Simulation summary

Zn3NiSc2 (R-3m, rhombohedral) was studied in r2SCAN, where its modulus of rigidity (G) equals 57.9 GPa, its Young modulus equals 147 GPa, its ν equals 0.27, its crystallographic density D_x equals 6.09 g/cc, its bulk modulus equals 106 GPa and its universal anisotropic index equals 0.24.
Within r2SCAN, BaCa6O17P4 (R-3m, rhombohedral) is found to have a modulus of rigidity (G) of 51.0 GPa, a Young modulus of 131 GPa, a ν of 0.28, a crystallographic density D_x of 3.53 g/cc, a bulk modulus of 99.0 GPa and a universal anisotropic index of 0.36.
TiTaAlC (P-6m2) was studied in r2SCAN, where its modulus of rigidity (G) equals 133 GPa, its Young modulus equals 319 GPa, its ν equals 0.20, its crystallographic density D_x equals 7.94 g/cc, its bulk modulus equals 178 GPa and its universal anisotropic index equals 0.04.
Within r2SCAN, Ta3TiMg4N8 (R-3m, rhombohedral) is found to have a modulus of rigidity (G) of 167 GPa, a Young modulus of 402 GPa, a ν of 0.21, a crystallographic density D_x of 8.11 g/cc, a bulk modulus of 229 GPa and a universal anisotropic index of 0.17.
metascolecite (CaAl2Si3O10·2H2O) was studied in r2SCAN, where its modulus of rigidity (G) equals 31.5 GPa, its Young modulus equals 79.4 GPa, its ν equals 0.26, its crystallographic density D_x equals 2.24 g/cc, its bulk modulus equals 53.9 GPa and its universal anisotropic index equals 0.58.
Sc2Rh4ZnIn (R-3m) was studied in r2SCAN, where its modulus of rigidity (G) equals 72.6 GPa, its Young modulus equals 190 GPa, its ν equals 0.31, its crystallographic density D_x equals 9.08 g/cc, its bulk modulus equals 166 GPa and its universal anisotropic index equals 0.09.
YSeF (P2_1/m, monoclinic) was studied in r2SCAN, where its modulus of rigidity (G) equals 30.0 GPa, its Young modulus equals 79.3 GPa, its ν equals 0.32, its crystallographic density D_x equals 4.83 g/cc, its bulk modulus equals 73.7 GPa and its universal anisotropic index equals 1.0.
Within r2SCAN, ordered Ba0.5Sr0.5O (P4/mmm, tetragonal) is found to have a modulus of rigidity (G) of 45.6 GPa, a Young modulus of 116 GPa, a ν of 0.27, a crystallographic density D_x of 5.51 g/cc, a bulk modulus of 82.9 GPa and a universal anisotropic index of 0.04.